Simulation summary

MoPd$_{5}$ in P$\bar{6}$2m, (10$\bar{1}$0) facet, 16.5 Å thick layer / r2SCAN meta-GGA / DOS within ~0.2 eV of E$_{F}$ 0.957 states/eV per atom